Computed values

Within LDA, (La, Al) co-substituted perovskite SrTiO$_{3}$ (1 La on Sr sites and 1 Al on Ti sites per 4 formula units) (lowest-energy config. found, film: (001), biaxial strain: +1%, SG P1, axes: pseudocubic with a ≤ b, single domain, const. strain, T = 0 K) (remark: the same calculation in r2SCAN+rVV10 missed its lab check; for one orientation of the dopants; the cell is polar, so this may be a frozen ferroelectric's response; r2SCAN+rVV10 missed a lab check of how strain shifts anatase's soft mode; omits the quantum motion that keeps real SrTiO3 non-polar) is found to have an out-of-plane ΔP at 1 MV/cm (softer polarity) of 4.65 μC cm⁻² and an out-of-plane energy storage density at 1 MV/cm (softer polarity) of 2.32 J/cm³.
Within r²SCAN+rVV10 with PBEsol's Born charges and ε∞, Ca-doped SrTiO$_{3}$ perovskite (4 Ca replacing Sr per 8 f.u.) (one quasi-random cell, (110) film at 0% biaxial strain, space group Pm, pseudocubic axes a ≤ b, single domain at 0 K and fixed strain) (remark: this method missed its lab check; the perovskite cell's tilts and polarity may come from its cation order; for one orientation of the dopants; the cell is polar, so this may be a frozen ferroelectric's response; r2SCAN+rVV10 missed a lab check of how strain shifts anatase's soft mode; omits the quantum motion that keeps real SrTiO3 non-polar) is found to have an out-of-plane ΔP at 1 MV/cm (softer polarity) of 11.74 μC cm⁻² and an out-of-plane energy storage density at 1 MV/cm (softer polarity) of 5.45 J/cm³.
Zr-doped SrTiO$_{3}$ perovskite (1 Zr replacing Ti per 4 f.u.) ((111) film at 0% biaxial strain, space group P1, pseudocubic axes a ≤ b ≤ c, single domain at 0 K and fixed strain) was studied in LDA (remark: the same calculation in r2SCAN+rVV10 missed its lab check; for one orientation of the dopants; seems to include a switch that may be irreversible; the cell is polar, so this may be a frozen ferroelectric's response; r2SCAN+rVV10 missed a lab check of how strain shifts anatase's soft mode; omits the quantum motion that keeps real SrTiO3 non-polar), where its out-of-plane ΔP at 1 MV/cm (softer polarity) equals 18.06 μC cm⁻² and its out-of-plane energy storage density at 1 MV/cm (softer polarity) equals 5.92 J/cm³.
TiO$_{2}$:Al,F (rutile, 1 Al_Ti + 1 F_O in 8 f.u.) (lowest-energy arrangement considered, -2% biaxial epitaxial strain, (110) film, space group Cm, ideal rutile axes ordered a ≤ b, single-domain state at 0 K with strain held fixed) was studied in LDA (remark: the same calculation in r2SCAN+rVV10 missed its lab check; the cell is polar, so this may be a frozen ferroelectric's response; r2SCAN+rVV10 missed a lab check of how strain shifts anatase's soft mode; undoped rutile TiO2 comes out much too soft), where its out-of-plane ΔP at 1 MV/cm (softer polarity) equals 8.85 μC cm⁻² and its out-of-plane energy storage density at 1 MV/cm (softer polarity) equals 4.75 J/cm³.
Within GGA-PBEsol, a rutile cell of 16 TiO$_{2}$ formula units with 2 Ti replaced with Al and 1 O atom removed (lowest-energy arrangement considered, +1% biaxial epitaxial strain, (110) film, space group Cm, ideal rutile axes ordered a ≤ b, single-domain state at 0 K with strain held fixed) (remark: the same calculation in r2SCAN+rVV10 missed its lab check; the rutile cell can't hold a distortion that may lower it; for one orientation of the dopants; the cell is polar, so this may be a frozen ferroelectric's response; r2SCAN+rVV10 missed a lab check of how strain shifts anatase's soft mode; undoped rutile TiO2 comes out much too soft) is found to have an out-of-plane ΔP at 1 MV/cm (softer polarity) of 6.22 μC cm⁻² and an out-of-plane energy storage density at 1 MV/cm (softer polarity) of 3.09 J/cm³.
Within GGA-PBEsol, a rutile cell of 8 TiO$_{2}$ formula units with 2 Ti replaced with Al and 1 O atom removed (lowest-energy arrangement considered, +2% biaxial epitaxial strain, (110) film, space group Cm, ideal rutile axes ordered a ≤ b, single-domain state at 0 K with strain held fixed) (remark: the same calculation in r2SCAN+rVV10 missed its lab check; the cell is polar, so this may be a frozen ferroelectric's response; r2SCAN+rVV10 missed a lab check of how strain shifts anatase's soft mode; undoped rutile TiO2 comes out much too soft) is found to have an out-of-plane ΔP at 1 MV/cm (softer polarity) of 4.06 μC cm⁻² and an out-of-plane energy storage density at 1 MV/cm (softer polarity) of 2.18 J/cm³.
Within GGA-PBEsol, the perovskite phase of BaTiO$_{3}$ (0% biaxially strained (001) film, R3m structure, pseudo-cubic axes a ≤ b, single-domain fixed-strain response at 0 K) (remark: the same calculation in r2SCAN+rVV10 missed its lab check; the cell is polar, so this may be a frozen ferroelectric's response; r2SCAN+rVV10 missed a lab check of how strain shifts anatase's soft mode) is found to have an out-of-plane ΔP at 1 MV/cm (softer polarity) of 7.16 μC cm⁻² and an out-of-plane energy storage density at 1 MV/cm (softer polarity) of 4.18 J/cm³.
Ca-doped SrTiO$_{3}$ perovskite (4 Ca replacing Sr per 8 f.u.) (one quasi-random cell, (001) film clamped to the lattice of SrVO3, space group Pm, pseudocubic axes a ≤ b, single domain at 0 K and fixed strain) was studied in r²SCAN+rVV10 with PBEsol's Born charges and ε∞ (remark: this method missed its lab check; the perovskite cell's tilts and polarity may come from its cation order; for one orientation of the dopants; the field probably drives it into or near another form; the cell is polar, so this may be a frozen ferroelectric's response; r2SCAN+rVV10 missed a lab check of how strain shifts anatase's soft mode; omits the quantum motion that keeps real SrTiO3 non-polar), where its out-of-plane ΔP at 1 MV/cm (softer polarity) equals 8.47 μC cm⁻² and its out-of-plane energy storage density at 1 MV/cm (softer polarity) equals 4.97 J/cm³.
Within LDA, a rutile cell of 8 TiO$_{2}$ formula units in which zirconium replaces 1 of the titanium atoms ((110) film at -2% biaxial strain, space group Imm2, the ideal rutile cell's axes a ≤ b, single domain at 0 K and fixed strain) (remark: the same calculation in r2SCAN+rVV10 missed its lab check; for one orientation of the dopants; the field probably drives it into or near another form; the cell is polar, so this may be a frozen ferroelectric's response; r2SCAN+rVV10 missed a lab check of how strain shifts anatase's soft mode; undoped rutile TiO2 comes out much too soft) is found to have an out-of-plane ΔP at 1 MV/cm (softer polarity) of 20.36 μC cm⁻² and an out-of-plane energy storage density at 1 MV/cm (softer polarity) of 14.40 J/cm³.
Within GGA-PBEsol, rutile TiO2 ((101) film strained 50% of the way to the lattice of SnO2, space group P1, the ideal rutile cell's axes, single domain at 0 K and fixed strain) (remark: the same calculation in r2SCAN+rVV10 missed its lab check; seems to include a switch that may be irreversible; r2SCAN+rVV10 missed a lab check of how strain shifts anatase's soft mode; undoped rutile TiO2 comes out much too soft) is found to have an out-of-plane ΔP at 1 MV/cm (softer polarity) of 37.46 μC cm⁻² and an out-of-plane energy storage density at 1 MV/cm (softer polarity) of 14.35 J/cm³.
a rutile cell of 16 TiO$_{2}$ formula units with 2 Ti replaced with Al and 1 O atom removed (lowest arrangement found, (110) film strained 50% of the way to the lattice of RuO2, space group Cm, the ideal rutile cell's axes a ≤ b, single domain at 0 K and fixed strain) was studied in r²SCAN+rVV10 with PBEsol's Born charges and ε∞ (remark: this method missed its lab check; the rutile cell can't hold a distortion that may lower it; for one orientation of the dopants; the cell is polar, so this may be a frozen ferroelectric's response; r2SCAN+rVV10 missed a lab check of how strain shifts anatase's soft mode; undoped rutile TiO2 comes out much too soft), where its out-of-plane ΔP at 1 MV/cm (softer polarity) equals 8.53 μC cm⁻² and its out-of-plane energy storage density at 1 MV/cm (softer polarity) equals 4.27 J/cm³.
the perovskite phase of CaTiO$_{3}$ ((111) film clamped to the lattice of SrRuO3, space group Pc, pseudocubic axes a ≤ b ≤ c, single domain at 0 K and fixed strain) was studied in LDA (remark: the same calculation in r2SCAN+rVV10 missed its lab check; seems to include a switch that may be irreversible; the cell is polar, so this may be a frozen ferroelectric's response; r2SCAN+rVV10 missed a lab check of how strain shifts anatase's soft mode; r2SCAN+rVV10 overestimates undoped CaTiO3's permittivity), where its out-of-plane ΔP at 1 MV/cm (softer polarity) equals 22.20 μC cm⁻² and its out-of-plane energy storage density at 1 MV/cm (softer polarity) equals 9.67 J/cm³.
Within LDA, Ba-doped SrTiO$_{3}$ perovskite (1 Ba replacing Sr per 4 f.u.) ((001) film clamped to the lattice of SrVO3, space group Cmm2, pseudocubic axes a ≤ b, single domain at 0 K and fixed strain) (remark: the same calculation in r2SCAN+rVV10 missed its lab check; for one orientation of the dopants; the cell is polar, so this may be a frozen ferroelectric's response; r2SCAN+rVV10 missed a lab check of how strain shifts anatase's soft mode; omits the quantum motion that keeps real SrTiO3 non-polar) is found to have an out-of-plane ΔP at 1 MV/cm (softer polarity) of 4.15 μC cm⁻² and an out-of-plane energy storage density at 1 MV/cm (softer polarity) of 2.15 J/cm³.
rutile TiO2 with 1 Ge for Ti in 8 formula units ((110) film clamped to the lattice of SnO2, space group P1, the ideal rutile cell's axes a ≤ b, single domain at 0 K and fixed strain) was studied in LDA (remark: the same calculation in r2SCAN+rVV10 missed its lab check; for one orientation of the dopants; the cell is polar, so this may be a frozen ferroelectric's response; r2SCAN+rVV10 missed a lab check of how strain shifts anatase's soft mode; undoped rutile TiO2 comes out much too soft), where its out-of-plane ΔP at 1 MV/cm (softer polarity) equals 5.36 μC cm⁻² and its out-of-plane energy storage density at 1 MV/cm (softer polarity) equals 2.79 J/cm³.
perovskite SrTiO3 ((110) film at +0.5% biaxial strain, space group P1, pseudocubic axes a ≤ b, single domain at 0 K and fixed strain) was studied in r²SCAN+rVV10 with PBEsol's Born charges and ε∞ (remark: this method missed its lab check; functionals disagree on how polar it is; seems to include a switch that may be irreversible; the cell is polar, so this may be a frozen ferroelectric's response; its symmetry isn't settled; r2SCAN+rVV10 missed a lab check of how strain shifts anatase's soft mode; omits the quantum motion that keeps real SrTiO3 non-polar), where its out-of-plane ΔP at 1 MV/cm (softer polarity) equals 34.57 μC cm⁻² and its out-of-plane energy storage density at 1 MV/cm (softer polarity) equals 6.07 J/cm³.
the perovskite phase of SrTiO$_{3}$ ((110) film clamped to the lattice of CaRuO3, space group Imm2, pseudocubic axes a ≤ b, single domain at 0 K and fixed strain) was studied in GGA-PBEsol (remark: the same calculation in r2SCAN+rVV10 missed its lab check; functionals disagree on whether it's polar; seems to include a switch that may be irreversible; the cell is polar, so this may be a frozen ferroelectric's response; r2SCAN+rVV10 missed a lab check of how strain shifts anatase's soft mode; omits the quantum motion that keeps real SrTiO3 non-polar), where its out-of-plane ΔP at 1 MV/cm (softer polarity) equals 35.48 μC cm⁻² and its out-of-plane energy storage density at 1 MV/cm (softer polarity) equals 4.85 J/cm³.